Calculated properties

compound, case, theory, remark, quadrupole coupling C_Q of ⁷¹Ga [MHz]
a-InGaZnO4 (cooling rate 3 K/ps), "Ga atom (bonded to 5 O; 3.74 Å from the defect) at interstitial H (charge -1; as H on metal; nearest metals Ga at 1.6 Å, In at 2.1 Å, Zn at 2.6 Å, Zn at 3.2 Å and Zn at 3.3 Å)", LAK on r²SCAN geometries, such values missed their lab check; a learned potential made the glass; usually not the lowest form at this charge; includes a lasting rearrangement of the glass, 22.9